Compound, System, Theory, Shortest Co-Ir distance from the solute [Å], Bader charge of the Co solute [e], Hirshfeld magnetic moment of the Co solute [μB], Voronoi volume of the Co solute [Å³]
Co at the Σ9 (114)[1-10] symmetric tilt grain boundary in fcc Ir, "most stable site, one solute atom per 1.25 nm²", r2SCAN meta-GGA, 2.56, 0.55, 1.83, 13.8